First-principles data

rev-vdW-DF2 gives the reaction cyclo[C(CCH<sub>3</sub>)CCHCHCH]* → cyclo[C(CCH<sub>2</sub>)CCHCHCH]* + H* on Si-terminated NiSi<sub>2</sub>(111) (remark: this method missed its lab check) an activation energy (E<sub>a</sub>) relative to the adsorbed reactant state of 1.18 eV.

r²SCAN on r²SCAN+rVV10 geometries predicts that intact adsorbed acetylacetone (enol) on 0.25 ML O(fcc)/Ir(111)-(2×2) (θ = 0.98 nm⁻²) (remark: a bond of the surface opens) has a work function with the adsorbate present of 5.00 eV.

r²SCAN+rVV10 gives the nonpolar Pbcn phase of HfO<sub>2</sub> with 6.25% cation-site Y and 3.12% anion-site F substitution (fully relaxed Hf<sub>30</sub>Y<sub>2</sub>O<sub>62</sub>F<sub>2</sub> supercell, one special quasi-random structure) (remark: not checked against measurements) a pseudocubic short-axis length of 4.934 angstrom, a middle pseudocubic lattice parameter of 5.218 angstrom and a pseudocubic long-axis length of 5.706 angstrom.

DFT (r2SCAN) predicts that an In atom (neighbours O at 2.02, 2.14, 2.15, 2.20 and 2.20 Å; nearest metal Zn at 2.85 Å; 2.49 Å from the defect) at an O vacancy (charge +1; the missing O was bonded to 1 In, 1 Ga and 2 Zn; nearest metals Ga at 1.8 Å, Zn at 2.2 Å, Zn at 2.3 Å, In at 2.5 Å and Zn at 3.5 Å) in a-InGaZnO (In:Ga:Zn = 2:1:3) (remark: not checked against measurements; a learned potential made the glass; this method's Ga and In couplings were 30 to 70% too small in two measured radicals; the isotropic part lacks core polarization; this form is never the stable one in HSE06) has a ¹¹⁵In Fermi contact hyperfine coupling of 66.9 MHz, a principal hyperfine parameter A<sub>ii</sub> of ¹¹⁵In (smallest in magnitude) of 62.3 MHz, a ¹¹⁵In hyperfine coupling tensor principal component (intermediate in magnitude) of 62.8 MHz and an A<sub>max</sub>(¹¹⁵In) (hyperfine principal value of largest magnitude) of 75.7 MHz.

B3LYP-D4/C-PCM predicts that the first intermediate in the aqueous cleavage of the Si-N bond of Si(NH2)3-N(CH3)2 (a cluster model of SiCN) by acid hydrolysis with H3O⁺ (3 further explicit waters, etchant at 1 mol/L, associative path; at this point: adduct) has a r(Si–N_leaving) of 2.002 angstrom, an interatomic distance between Si and O in the new bond of 1.966 angstrom and a bond angle between the newly attached and departing groups of 178 degrees.

hybrid DFT (HSE06) predicts that Ti on Mo's site beside a vacancy of Te in free-standing monolayer 2H-MoTe2 (remark: a charge is only barely stable; such values missed their lab check) has a (+1/0) thermodynamic transition level above the valence band edge of 0.02 eV, a (+1/0) thermodynamic transition level below the conduction band edge of 1.55 eV and a vacuum-aligned ε(+1/0) of -5.19 eV.

DD-PBE0 predicts that Cl_O in amorphous In-Zn oxide (In:Zn = 1:3) (substituting for O that had Zn neighbors at 1.98, 2.03 and 2.04 Å and one In at 2.06 Å, Fermi energy at the conduction band edge, with respect to ½Cl<sub>2</sub> and ½O<sub>2</sub>) (remark: a learned potential made the glass; not checked against measurements; one site in one model; the ion has left its site, so it's more like an interstitial near a neutral vacancy) has an energy of formation for charge state -1 of 2.75 eV.

transition-state theory on optB88-vdW//r²SCAN+rVV10 predicts that the reaction Ru(tmm)(CO)3 → Ru(tmm)(CO)2* + CO (Ru(tmm)(CO)3 = tricarbonyl(trimethylenemethane)ruthenium) at a full inhibitor layer of butanethiol (bound by BuSH + OH* → C4H9S* + H2O; 5.2 per nm²), less one molecule per cell, on amorphous InGaZnO<sub>4</sub> with 6.9×10¹⁴ OH/cm² (cell footprint 1.16 nm², gas pressure set to 10 Pa) (remark: not checked against measurements; a higher saddle may lie on the way; no saddle was found; one patch of a glass that a learned potential made; the products lie above the transition state; the slab has a lower form; with estimated vibrations) has a log10 of the net rate per site in s⁻¹ at 150 °C, ignoring competing reactions of -25.9, a log10 of the net rate per site in s⁻¹ at 250 °C, ignoring competing reactions of -21.0 and a log10 of the net rate per site in s⁻¹ at 350 °C, ignoring competing reactions of -17.6.

rev-vdW-DF2 with HSE06 band edges gives tellurium on a lattice site in silicon (chemical potentials referenced to the elemental phases) (remark: not checked against measurements) a formation energy with the Fermi level at midgap of 1.81 eV and a stable charge state q at midgap E<sub>F</sub> of 1 e.

r²SCAN on r²SCAN+rVV10 geometries predicts that a slab model of the monoclinic ZrO<sub>2</sub> (-111) surface (P21/c, free-standing, 2 cation layers) (with 4 adsorbed H<sub>2</sub>O per face in a 44 Å² surface unit cell) (remark: the same calculation in r2SCAN+rVV10 missed its lab check) has a surface energy per unit area (mean of both faces, relative to the crystal and free H2O at 0 K) of -0.41 J m⁻² and an E<sub>ads</sub> per H<sub>2</sub>O on the clean slab (negative if exothermic) of -1.056 eV.

r²SCAN ΔSCF on r²SCAN+rVV10 geometries predicts that a Si atom (in Cl2HSi; bonded to H and 2 Cl, and to Si of the surface) of reacted SiHCl3 (split into Cl2HSi (on Si and Ti) and Cl (on Ti)) on bare (001) surface of C54-TiSi<sub>2</sub> (θ = 0.64 nm⁻²) (remark: not checked against measurements; the thin slab distorts; the surface is metastable, as it has a lower form; other products may be lower) has a Si 2p3/2 CLS after adding the surface's pre-adsorption work function (ref. Si bonded to H and 3 Cl in SiHCl<sub>3</sub> gas) of -4.09 eV, an initial-state part of the Si 2p3/2 shift (relative to Si bonded to H and 3 Cl in gaseous SiHCl3, after adding the adsorbate-free surface's work function) of -1.16 eV and a final-state (screening) part of the Si 2p3/2 shift (relative to Si bonded to H and 3 Cl in gaseous SiHCl3, after adding the adsorbate-free surface's work function) of -2.93 eV.

r²SCAN+rVV10//rev-vdW-DF2 predicts that CH<sub>3</sub>N(CH<sub>2</sub>)CH<sub>2</sub> adsorbed on the Al-terminated RuAl(100) surface (remark: the same calculation in rev-vdW-DF2 missed its lab check) has a formation energy w.r.t. CH<sub>4</sub>(g) + NH<sub>3</sub>(g) + H<sub>2</sub>(g) of 2.63 eV.

DFT (r2SCAN) gives an O atom (bonded to 1 In and 2 Ga; 3.49 Å from the defect) at an O vacancy (charge +2; the missing O was bonded to 1 In and 2 Ga; nearest metals Ga at 2.2 Å, In at 2.6 Å, Ga at 3.0 Å, Zn at 3.4 Å and In at 3.5 Å) in a-InGaZnO (In:Ga:Zn = 1:3:2) (remark: not checked against measurements; a learned potential made the glass; includes a lasting rearrangement of the glass; without the cell's charged background, about 0.2 eV higher per unit of positive charge; with the core hole its sign may differ) an initial-state oxygen 1s core-electron binding energy minus its mean value in the film without defects of 0.13 eV and an initial-state chemical shift of the O 1s XPS binding energy from the same atom's defect-free value of -0.11 eV.

r²SCAN+rVV10 on rescaled rev-vdW-DF2 geometries predicts that near-surface outward diffusion of atomic H in the Al-terminated Al<sub>3</sub>Ta(110) slab (7 H adatoms per cell (10.0 nm⁻²), the most weakly bound one resurfacing from its preferred site at most 2.15 Å deep to its preferred surface site while the rest remain adsorbed) (remark: not checked against measurements) has an energy barrier for the entire pathway, neglecting zero-point vibrational energy of 0.27 eV.

r²SCAN+rVV10 gives pseudomorphic Au on Pd(111) (remark: this method missed its lab check on wetting; the program warned about an electronic state; the slab's magnetism may be an artefact) an energy cost per film atom of growing monolayer 1 from strain-free bulk metal (negative when wetting is favoured) of -0.33 eV, an incremental formation energy per atom of layer 2 vs. unstrained bulk metal of -0.01 eV, an incremental formation energy per atom of layer 3 vs. unstrained bulk metal of 0.08 eV, a surface energy change Δγ at 1 ML, with the film metal referenced to its bulk of -0.82 J m⁻², a cohesive energy per atom of the first monolayer on the substrate, including film–substrate bonding, vs. free atoms (positive = bound) of 4.15 eV and an energy cost per atom of placing the first monolayer in the second layer, with the substrate's top layer above it of 0.26 eV.

DD-PBE0 + transition-state theory with r²SCAN prefactors predicts that interstitial H in amorphous Ga-Zn-O with an Ga/Zn atomic ratio of 5/1 (sample #1, 174 atoms) (remark: a learned potential made the glass; the activation energy is too high, to judge by measurements) has a log10 D (cm²/s) at 100 °C, q = +1 of -20.5, a log10 D (cm²/s) at 200 °C, q = +1 of -16.5, a log10 D (cm²/s) at 300 °C, q = +1 of -13.8 and a log10 D (cm²/s) at 400 °C, q = +1 of -12.0.

HSE06 ΔSCF on r²SCAN+rVV10 geometries gives an N atom (bonded to H and 2 C; donating an H bond to O) of intact adsorbed imidazole on a-HfO<sub>2</sub> with OH coverage of 6.7 nm⁻² (θ = 0.84 nm⁻²) (remark: not checked against measurements; one small patch, and a learned potential made the glass) a core-level N 1s binding-energy shift (relative to N bonded to H and 2 C in gaseous imidazole) of -0.83 eV.

r²SCAN-D4//PBE0-D3(BJ) predicts that the gas-phase reaction GaH2(NCO) → GaH + HNCO (remark: not checked against measurements) has an enthalpy of activation, ΔH‡, at T = 298 K for one step of 226.1 kJ mol⁻¹.

r²SCAN+rVV10 predicts that polar Pca2₁ HfO<sub>2</sub> with cation-site fractions of 12.5% La and 6.25% Mo (fully relaxed Hf<sub>26</sub>La<sub>4</sub>Mo<sub>2</sub>O<sub>64</sub> supercell, one special quasi-random structure) (remark: not checked against measurements) has a theoretical E<sub>gap</sub> (counting any defect levels) of 2.08 eV.

ωB97X-D3(BJ) gives gaseous CoBr3 (name: cobalt tribromide) a Co–Br distance (center to ligand) of 2.223 angstrom and a Br-Co-Br bond angle of 120 degrees.

harmonic transition-state theory on r²SCAN+rVV10//rev-vdW-DF2 gives the reaction Ru(dmpd)2* + O* → Ru(CH3C(CH)CHC(CH2)CH3)(dmpd)* + OH* on Ru(10-15) (dmpd: 2,4-dimethylpentadienyl) (remark: the same calculation in rev-vdW-DF2 missed its lab check on barriers; a much lower path may exist) a log10(k<sub>f</sub>/s⁻¹) at 200 °C, per site at unit coverages of -3.6, a log10(k<sub>f</sub>/s⁻¹) at 300 °C, per site at unit coverages of -0.8, a log10(k<sub>f</sub>/s⁻¹) at 400 °C, per site at unit coverages of 1.1 and a log10 of the reverse rate constant in s⁻¹ at 300 °C, per site at unit coverages of -12.1.

r²SCAN+rVV10 predicts that wurtzite ZnO doped with 41.7% Be on the cation sites (unstressed, one Zn<sub>28</sub>Be<sub>20</sub>O<sub>48</sub> SQS, uniform polarity inversion across the flat-layer hexagonal state) has an average relative displacement of anions and cations on polarization reversal of 1.189 angstrom and a mean effective charge of an anion over its switching displacement of -1.98 e.

hybrid DFT (HSE06) gives one Cl atom replacing one O atom in amorphous In-Ga-Zn oxide (In:Ga:Zn atomic ratio 2:1:2) (O site with Ga–O = 1.80 Å, Zn–O = 1.96 Å and In–O = 2.10 Å before defect formation) (remark: a learned potential made the glass; not checked against measurements; one site in one model) a (+1/−1) thermodynamic transition level below the conduction band edge of -1.95 eV.

RPBE on r²SCAN+rVV10 geometries predicts that single Ir atom on freestanding 1H-MoSe<sub>2</sub> monolayer with an Se divacancy formed by removing the top and bottom Se atoms of one column (remark: the same calculation in r2SCAN+rVV10 missed its lab check) has an adsorption energy at the most stable site, relative to the isolated atom (positive = bound) of 4.52 eV, an E<sub>TS</sub> − E<sub>free</sub> atom for penetration through the sheet of -3.78 eV, an energy change from an adatom on the pristine sheet to the most stable site of -2.32 eV and an energy relative to an adatom on the pristine sheet at the transition state for passing through of -1.59 eV.

PBEsol at r²SCAN's lattice gives C on Si's site next to interstitial H in alpha-quartz SiO2 (P3221) (charge -1, C1 symmetry, local vibrational mode: the 3rd highest of 6, a bend or wag of H across its bond to C) a vibrational frequency in the harmonic approximation of 1395 cm-1.

r²SCAN-D4//PBE0-D3(BJ) predicts that the gas-phase reaction YCl2(OEt) → YCl2 + OEt (remark: not checked against measurements) has a ΔH<sub>diss</sub>(298 K) of the bond of 468.5 kJ mol⁻¹.

HSE06 on r²SCAN geometries gives an O atom (bonded to 1 In, 1 Ga and 2 Zn at 1.87 to 2.17 Å) in a-InGaZnO (In:Ga:Zn = 1:1:2) (non-defective cell, melt-quench realization 4) (remark: such values missed their lab check; a learned potential made the glass) an oxygen-17 quadrupolar coupling C_Q of 2.50 MHz.

r²SCAN+rVV10 predicts that an antiparallel bilayer of WS2 on MoS2 in AbA BaB stacking (sites lettered from the bottom, anions in capitals, strained to a common lattice) (remark: not checked against measurements) has a theoretical E<sub>gap</sub> of 1.25 eV.

r²SCAN+rVV10 predicts that a zero-bias junction of w-AlN(0001) with O-terminated IrO<sub>2</sub>(101) on both sides (8 cation planes thick, rutile IrO2 strained to fit the film, single domain, planes counted from the interface that the polarization points away from) (remark: not checked against measurements; an electrode reconstructed; an interface reacted) has an average cation Bader charge in cation layer 1 of 2.42 e, an average cation Bader charge in cation layer 2 of 2.40 e, an average cation Bader charge in cation layer 3 of 2.40 e, an average cation Bader charge in cation layer 4 of 2.40 e, an average cation Bader charge in cation layer 5 of 2.40 e and an average cation Bader charge in cation layer 6 of 2.40 e.

r²SCAN+rVV10 gives a vacancy of Se beside a vacancy of Se across the layer in free-standing monolayer SnSe (puckered) (remark: the same atoms are lower as another defect; an unsure charge correction; such values missed their lab check) a (−1/−2) thermodynamic transition level above the valence band edge of 1.25 eV, a (−1/−2) thermodynamic transition level below the conduction band edge of 0.14 eV and a vacuum-aligned ε(-1/-2) of -3.40 eV.

scalar-relativistic r²SCAN predicts that an isolated pair of neutral H and Se atoms (lowest electronic state found, positive if the Se end is positive) has a permanent dipole moment (PDM) at R = 0.05 Å of -0.29 D, a permanent dipole moment (PDM) at R = 0.07 Å of -0.29 D, a permanent dipole moment (PDM) at R = 0.1 Å of -0.22 D, a permanent dipole moment (PDM) at R = 0.125 Å of -0.19 D, a permanent dipole moment (PDM) at R = 0.15 Å of -0.19 D and a permanent dipole moment (PDM) at R = 0.2 Å of -0.25 D.

PBEsol on HSE06 geometries gives C on O's site in wurtzite ZnO (P63mc) (charge +1, spin 3/2, about C3v symmetry, nucleus: Zn with 3 O at 1.93 Å and 1 C at 2.17 Å, 2.17 Å from the atom with the most spin) (remark: this charge is never the stable one) a ⁶⁷Zn quadrupolar coupling constant C<sub>Q</sub> of 33.4 MHz and a local spin population from Voronoi analysis of 0.119 electrons.